An ordered monolayer of the phosphonic acid C11H25O4P (R-PO(OH)2 → RPO3H* + H*, R = 11-hydroxyundecyl, H* on a surface anion) on bare AlN(10-10) surface was studied in optB88-vdW on rev-vdW-DF2 geometries (remark: not checked against measurements; a small difference, which magnifies errors; at one density or more, protons moved, so the layer isn't quite the equation's product; at one density or more, the molecules pull a cation off the surface, and may etch it), where its ΔE_rxn per additional molecule for a coverage change from 3.24 to 4.32 nm⁻² (exothermic if negative) equals -4.7 eV. An ordered monolayer of the carboxylic acid C7H5F9O2 (R-COOH → RCOO* + ½ H2, R = 1H,1H,2H,2H-perfluorohexyl) on clean Pt(111) was studied in optB88-vdW on rev-vdW-DF2 geometries (remark: not checked against measurements; a small difference, which magnifies errors), where its ΔE_rxn per additional molecule for a coverage change from 2.50 to 3.00 nm⁻² (exothermic if negative) equals -1.0 eV and its ΔE_rxn per additional molecule for a coverage change from 3.00 to 3.75 nm⁻² (exothermic if negative) equals -0.9 eV.